First-principles data

| Crystal | Space group | Method | Result |
|---|---|---|---|
| Sc2(TeO3)3 | Pnma | r²SCAN | occupation n_2p per O atom 5.0; DOS-weighted average of E − E$_{VBM}$ over occupied O 2p states -2.89 eV |
| Bi3TeO7 | C2221 | r²SCAN | occupation n_6s per Bi atom 1.8; centroid of the occupied Bi 6s PDOS (E$_{F}$ = 0) -9.65 eV; occupation n_6p per Bi atom 1.3; centroid of the occupied Bi 6p PDOS (E$_{F}$ = 0) -5.07 eV; occupation n_5s per Te atom 1.2; centroid of the occupied Te 5s PDOS (E$_{F}$ = 0) -9.73 eV |
| MnRhAs2 | P-3m1 | r²SCAN | occupation n_4p per As atom 3.7; centroid of the occupied As 4p PDOS (E$_{F}$ = 0) -3.86 eV |
| Hf$_{4}$InC$_{2}$P | P-6m2, No. 187 | r²SCAN | occupation n_5d per Hf atom 2.9; occupation n_5s per In atom 1.2; centroid of the occupied In 5s PDOS (E$_{F}$ = 0) -5.38 eV; occupation n_5p per In atom 2.3; centroid of the occupied In 5p PDOS (E$_{F}$ = 0) -2.42 eV; occupation n_2p per C atom 3.4 |
| Ta$_{2}$Ir$_{2}$SnSi | Pm, No. 6 | r²SCAN | occupation n_5d per Ta atom 3.8; DOS-weighted average of E − E$_{VBM}$ over occupied Ta 5d states -2.35 eV; occupation n_5d per Ir atom 7.9; DOS-weighted average of E − E$_{VBM}$ over occupied Ir 5d states -3.31 eV; occupation n_5s per Sn atom 1.3; DOS-weighted average of E − E$_{VBM}$ over occupied Sn 5s states -7.98 eV |
| Ta3C2 | R-3m | r²SCAN | occupation n_5d per Ta atom 3.8; centroid of the occupied Ta 5d PDOS (E$_{F}$ = 0) -3.91 eV; occupation n_2p per C atom 3.3; centroid of the occupied C 2p PDOS (E$_{F}$ = 0) -5.19 eV |
| Ca2Pd2In | Cmmm | r²SCAN | occupation n_4d per Pd atom 9.6; centroid of the occupied Pd 4d PDOS (E$_{F}$ = 0) -2.88 eV; occupation n_5s per In atom 1.6; centroid of the occupied In 5s PDOS (E$_{F}$ = 0) -5.31 eV; occupation n_5p per In atom 2.5; centroid of the occupied In 5p PDOS (E$_{F}$ = 0) -1.80 eV |
| SrVO$_{3}$ | I4/mcm, No. 140 | r²SCAN+U | occupation n_3d per V atom 3.0; DOS-weighted average of E − E$_{VBM}$ over occupied V 3d states -3.76 eV; occupation n_2p per O atom 5.1; DOS-weighted average of E − E$_{VBM}$ over occupied O 2p states -3.62 eV |
| Ti3PdZn6 | P21/m | r²SCAN | occupation n_3d per Ti atom 3.3; centroid of the occupied Ti 3d PDOS (E$_{F}$ = 0) -1.48 eV; occupation n_4d per Pd atom 9.5; centroid of the occupied Pd 4d PDOS (E$_{F}$ = 0) -3.28 eV; occupation n_3d per Zn atom 9.9; centroid of the occupied Zn 3d PDOS (E$_{F}$ = 0) -7.45 eV |
| HfAsTe | Immm, No. 71 | r²SCAN | occupation n_5s per Te atom 1.7; centroid of the occupied Te 5s PDOS (E$_{F}$ = 0) -11.48 eV; occupation n_5p per Te atom 4.2; centroid of the occupied Te 5p PDOS (E$_{F}$ = 0) -3.12 eV |
| Sc$_{2}$MgCo$_{9}$ | R-3m, No. 166 | r²SCAN | occupation n_3d per Sc atom 2.0; centroid of the occupied Sc 3d PDOS (E$_{F}$ = 0) -2.32 eV; occupation n_3d per Co atom 7.8; centroid of the occupied Co 3d PDOS (E$_{F}$ = 0) -2.82 eV |
| Cs$_{3}$RbCd$_{2}$H$_{8}$ | P-3m1, No. 164 | r²SCAN | occupation n_5p per Cs atom 6.0; DOS-weighted average of E − E$_{VBM}$ over occupied Cs 5p states -7.84 eV; occupation n_4p per Rb atom 6.0; DOS-weighted average of E − E$_{VBM}$ over occupied Rb 4p states -10.29 eV; occupation n_4d per Cd atom 10; DOS-weighted average of E − E$_{VBM}$ over occupied Cd 4d states -6.64 eV |
| LaNiRuSi$_{2}$ | I-4m2, No. 119 | r²SCAN | occupation n_5d per La atom 2.3; centroid of the occupied La 5d PDOS (E$_{F}$ = 0) -2.89 eV; occupation n_4f per La atom 0.2; centroid of the occupied La 4f PDOS (E$_{F}$ = 0) -2.13 eV; occupation n_3d per Ni atom 8.8; centroid of the occupied Ni 3d PDOS (E$_{F}$ = 0) -2.54 eV |
| Y4ZnSn3 | Pmm2 | r²SCAN | occupation n_5p per Sn atom 3.1; centroid of the occupied Sn 5p PDOS (E$_{F}$ = 0) -2.38 eV |
| Cu$_{4}$CoBr$_{6}$F | Cm, No. 8 | r²SCAN+U | occupation n_3d per Cu atom 9.7; centroid of the occupied Cu 3d PDOS (E$_{F}$ = 0) -1.13 eV; occupation n_3d per Co atom 7.3; centroid of the occupied Co 3d PDOS (E$_{F}$ = 0) -4.48 eV; occupation n_4p per Br atom 5.5; centroid of the occupied Br 4p PDOS (E$_{F}$ = 0) -3.39 eV |
| La$_{2}$Ir$_{3}$AuSi$_{4}$ | P-4m2, No. 115 | r²SCAN | occupation n_5d per Au atom 9.5; centroid of the occupied Au 5d PDOS (E$_{F}$ = 0) -5.81 eV; occupation n_3p per Si atom 2.8; centroid of the occupied Si 3p PDOS (E$_{F}$ = 0) -3.85 eV |